| Formula | Space group | System | Functional | Computed Eg [eV] |
|---|---|---|---|---|
| Th2NSbO | I-4m2 | (100) surface, 8.0 Å film | r2SCAN meta-GGA | 0.00 |